{"compound": "InGaZnO4 in the amorphous phase", "system": "Ga atom (bonded to 4 O; to 5 O without the defect; 2.36 Å from the defect) at an O vacancy (charge 0; the missing O was bonded to 2 In, 1 Ga and 1 Zn; nearest metals In at 2.0 Å, In at 2.1 Å, Ga at 2.4 Å, Zn at 2.4 Å and In at 3.2 Å)", "method": "r²SCAN", "remark": "such values missed their lab check; a learned potential made the glass", "⁷¹Ga C_Q [MHz]": -13.4, "quadrupole asymmetry parameter η": 0.30}
{"compound": "amorphous In-Ga-Zn oxide (In:Ga:Zn = 1:3:2)", "system": "Ga atom (bonded to 4 O at 1.81 to 1.88 Å), defect-free, quenched sample 1", "method": "LAK on r2SCAN geometries", "remark": "such values missed their lab check; a learned potential made the glass", "⁷¹Ga C_Q [MHz]": 11.6}